First-principles data

| formula | symmetry | theory | formation energy from the elements [eV per atom] |
|---|---|---|---|
| BeCo2 | Fd-3m, no. 227 | r²SCAN | -0.02 |
| BeLi2N8Si5 | P1, no. 1 | r²SCAN | -1.28 |